Calculated properties

amorphous InGaZnO4 of low density (5.53 g/cm³), O atom (bonded to 1 In, 1 Ga and 2 Zn at 1.86 to 2.16 Å), defect-free, quenched sample 4 / r2SCAN with semicore states (remark: such values missed their lab check; a learned potential made the glass) / C_Q(¹⁷O) 3.21 MHz